| crystal | symmetry | system | functional | remark | result |
|---|---|---|---|---|---|
| VNi2Si3 | R3m | - | HSE | doubtful: it includes the strain energy of another functional's geometry | ΔE_f -0.35 eV per atom |
| WV3Ta2 | R-3m | - | r²SCAN+D3(BJ)-ATM | doubtful: the average over energy may be far from the value at the Fermi level itself, and can even change the other way | DOS within ~0.2 eV of E_F 0.490 states/eV per atom |
| ZrHf2N2 | R3m | pressurized to 2.5 GPa | LAK | - | 589 nm reflectivity 47.78 %; refractive index at 589 nm 2.687; optical extinction coefficient at a wavelength of 589 nm 2.644; refractive index at 193 nm 2.460; optical extinction coefficient at a wavelength of 193 nm 1.505 |
| FeHfSi | P4/nmm | - | MACE-MPA-0 (machine-learned potential) | without LO-TO splitting | highest Γ-point phonon frequency 377 cm-1 |
| ordered Ga0.5Al0.5P | R3m | - | r²SCAN | - | electron band mass 0.35 m_0 |
| MgGeTeO6 | P312 | - | r²SCAN | - | volume 10.8 Å3/atom |
| 1T-PtS2 | - | under +3.38% shear between [1-100] and [0001] | HSE06+D3 | - | mean nearest-neighbor separation 2.369 Å; shortest S–X distance (X in the first shell) 2.369 Å; longest S–neighbour distance in the first coordination sphere 2.373 Å |
| AlMn2B2 MAB phase | - | uud state | LDA | - | magnetic moment 0.00 Bohr magnetons per atom |
| Sn2BiAsSe5 | Cmc21 | - | GGA-PBEsol | - | mass density 6.223 g/cm³; mean nearest-neighbor separation 2.750 Å; lattice parameter along the a axis 3.921 Å; b-axis length 17.00 Å; lattice constant c 14.67 Å; mean distance d_avg of the 6 nearest atoms from the As site 2.700 Å |
| UPSe | P4/nmm | uniaxial [001] strain of +2.4%, laterally clamped | HSE | - | calculated VBM–CBM gap 0.00 eV |
| GdCN2F | Cmcm | on the lattice of LaCN2F | r²SCAN+SOC | - | magnetic moment 1.40 Bohr magnetons per atom |
| ordered Mg0.5Zn0.5Pt3 | Fm-3m | -0.8% equibiaxial strain in (111) | GGA-PBEsol | - | volume 14.6 Å3/atom |
| NbGaF8 | Amm2 | constrained to the InNbF8 lattice | rev-vdW-DF2 | - | median optical transition energy 9.079 eV |
| Au4CaAs2 | R-3m | - | PET-MAD-S 1.6 (machine-learned potential) | - | VRH shear modulus G 11.87 GPa; Hill Young's modulus E_H 33.85 GPa; C11 124.3 GPa; C12 95.78 GPa; C13 45.58 GPa; C33 93.60 GPa |
| MgAgHg2Te4 | Ama2 | - | r²SCAN | - | ΔE_f -0.32 eV per atom |
| Ta4W | C2/m | - | GGA-PBEsol | - | DOS within ~0.2 eV of E_F 1.040 states/eV per atom |